First-principles data

compound, space group, functional, result
hexagonal niobium ditelluride, P6_3/mmc, r2SCAN+rVV10, magnetic moment 0.30 μB/atom
rhombohedral PaRu3Sc3, R3m, r2SCAN, states at Fermi level with spin-orbit coupling 0.36 per eV per atom